Simulation summary

otherwise adsorbate-free GaN(10$\bar{1}$0) surface, reaction Ga(CH3)2* + H* → GaCH3* + CH4(g) (elimination from an adsorbed fragment; the group's CH3 leaves with the other site's H) at two bonded surface atoms (Ga-H and N-Ga(CH3)2), 1.32 nm² surface cell by r2SCAN+rVV10 → d(C–H) at the TS (bond formed) 1.53 Å, R(Ga-C) in the transition-state geometry, bond broken 2.19 Å, R(Ga-H) in the transition-state geometry, bond broken 2.11 Å, lower bound on the magnitude of the imaginary frequency at the transition state 1303 cm-1